Simulation summary

Crystal, Space group, Case, Functional, Remark, Specific surface energy [J m-2]
CuCd2InS4, I-4, (101) surface plane, r2SCAN+rVV10, -, 0.79
LiCu2Sn, Pmmn, (211) surface plane, r²SCAN, -, 0.86
Cs2SnTe4, Pnma, (011) surface plane, r2SCAN+rVV10, -, 0.31
TiRuGe, P-62m, (21-31) surface, r²SCAN, -, 1.97
MgPdO3, R3c, (10-14) surface plane, r2SCAN+rVV10, may be polar, 2.18
CuNOF6, C2, (30-1) surface plane, r2SCAN+U+rVV10, perhaps lowered by a distortion, 0.33
Ni11O12, P-3m1, (0001) surface plane, r²SCAN, -, 1.69
Al2Si2O7, P-1, (010) surface, r²SCAN, -, 0.60
Tl2SrSb4Si4O20, Pc, (010) surface plane, r2SCAN+rVV10, -, 1.49
pyrochlore-type WO3, -, (311) surface plane, r2SCAN+U, may be polar, 0.84
LaZn10Al, I4_1/amd, (411) surface plane, r²SCAN, -, 1.15
ordered Cd0.5Zn0.5Sb1.5As0.5, P4_1, (001) surface plane, r²SCAN, -, 0.28
KBe4As3, P4/mmm, (001) surface plane, r²SCAN, may be polar, 1.01
ordered GeSiI0.5Br0.5, P3m1, (0001) surface plane, r2SCAN+rVV10, -, 0.13
BaSr8La3O12, P4/mmm, (201) surface plane, r²SCAN, -, 0.57
ordered W0.5Mo0.5SeS, P-6m2, (0001) surface plane, r2SCAN+rVV10, -, 0.18
Mg5Tl2Ga, I4/mcm, (110) surface plane, r²SCAN, -, 0.60
LuYCo4, P-3m1, (10-12) surface, r²SCAN, -, 1.66
LiBO2, Pnma, (010) surface plane, r²SCAN, -, 0.30
TlGa3O6, Cm, (20-1) surface plane, r²SCAN, -, 0.82
Mg4Hg2Si, P4/mmm, (101) surface plane, r²SCAN, -, 0.68
Ta3Ge, Cmcm, (023) surface plane, r²SCAN, -, 2.59
ScW2C3, P6_3/mmc, (10-10) surface plane, r²SCAN, -, 2.77
AcHgIn, P63mc, (20-23) surface, r2SCAN+rVV10, -, 1.07
Mg4Cu3AgSb4, I-4c2, (001) surface plane, r2SCAN+rVV10, -, 0.73
Cu3Se4, R-3m, (10-14) surface plane, r2SCAN+rVV10, -, 0.43
YAs, P-6m2, (30-31) surface plane, r²SCAN, -, 1.14
Cu2HfTe3, Cc, (101) surface plane, r²SCAN, -, 0.19
IrSiS, P2_1/c, (110) surface plane, r²SCAN, -, 1.37
TaAsS, Immm, (011) surface plane, r2SCAN+rVV10, -, 0.28
Ba2YAg5S6, C2/m, (10-1) surface plane, r²SCAN, -, 0.51
La3CuN3, P4/mmm, (110) surface, r²SCAN, -, 0.79